DFT (r2SCAN) gives the 12 O atoms (those within 4 Å of the defect) at an O vacancy (charge +2; the missing O was bonded to 2 In, 1 Ga and 1 Zn; nearest metals In at 2.0 Å, Zn at 2.1 Å, Ga at 2.3 Å, In at 2.8 Å and In at 2.8 Å) in amorphous InGaZnO4 (cooled at 3 K/ps) (remark: not checked against measurements; a learned potential made the glass; includes a lasting rearrangement of the glass; without the cell's charged background, about 0.2 eV higher per unit of positive charge) a mean initial-state O 1s binding-energy shift (relative to the same atoms without the defect) of 0.10 eV.